| Crystal | Space group | System | Functional | Remark | Result |
|---|---|---|---|---|---|
| U3As4 | I-43d | Pb substituting for As, 1 in 16 | DFT-PBEsol | - | substitutional energy 2.52 eV |
| Mg2Cd4SeTe5 | Pmm2 | neutral vacancy on the Te sublattice (site 4 of 5), 24-atom supercell, referenced to the pure elements | DFT-PBEsol | - | formation energy 2.64 eV |
| TiTaMoAl(110) | P4mm | 6.9 Å thick film | rev-vdW-DF2 | doubtful: it includes the strain energy of another functional's geometry | surface energy γ 2.45 J m-2 |
| Cd4ZrSc3Bi4 | I-42m | - | DFT-r2SCAN | - | density 7.991 g/cm³; average nearest-neighbor distance 3.022 Å; a-axis lattice constant 6.700 Å; lattice parameter c 14.00 Å; mean interatomic distance between scandium and its 12 nearest neighbouring atoms 3.184 Å; mean interatomic distance between zirconium and its 12 nearest neighbouring atoms 3.191 Å |
| NbV5Mo2 | I4/mmm | neutral vacancy on the vanadium sublattice (next to 8 V), periodic cell with 32 atoms | DFT-r2SCAN | - | mean outward NN displacement Δr around the defect -0.001 Å; maximum change in position of a host atom 0.044 Å |
| Ba2Cd2Sb3 | C2/m | Ag-on-Cd substitution (site 1 of 2), 25% Ag-doped | DFT-r2SCAN | - | a-axis lattice constant 18.33 Å; b 4.791 Å; lattice parameter c 13.56 Å; mean dopant–neighbour distance over the 4 closest atoms 2.935 Å; volumetric strain based on volume per atom -0.853 % |
| ordered BeGe0.5Si0.5P2 | I-4 | S-on-P substitution, 1 out of 16 | DFT-r2SCAN | - | substitutional energy 0.46 eV |
| AgAl6 | R-3m | (11-20) surface, 7.2 Å film | r²SCAN+D3(BJ)-ATM | doubtful: it includes the strain energy of another functional's geometry | surface energy γ 1.19 J m-2 |
| CoNi(11-20) | P-6m2 | 3.7 Å thick film | BEEF-vdW | - | electron work function 4.71 eV |
| SnTeS4 | Pmn2_1 | freestanding sheet, 4-layer slab | r²SCAN+D3(BJ) | - | E_vac − E_VBM 6.04 eV |
| IrCo6Ni | P-6m2 | neutral interstitial O atom, periodic cell with 24 atoms | HSEsol | doubtful: the run may have ended in a false, metastable or unconverged electronic or spin state | N(E) within ~0.4 eV of EF 0.316 states/eV per atom; degree of spin polarisation around EF -38.28 %; net spin magnetic moment per cell 39.64 Bohr magnetons; maximum site-projected spin moment 2.139 Bohr magnetons |
| niobium(IV) telluride | Cm | - | HSE06+D3(BJ) | - | N(E) within ~0.4 eV of EF 0.600 states/eV per atom |